First-principles data

crystal  symmetry  system  method  near-Fermi-level density of states (DOS, window half-width ≈ 0.2 eV) [states/eV per atom]  Fermi-surface average of v_F [10⁵ m/s]
VGe2  I4/mmm  -  WC  0.434  4.800
NiRu3  Pmm2  -1.5% biaxial strain in the (001) plane  WC  1.032  3.383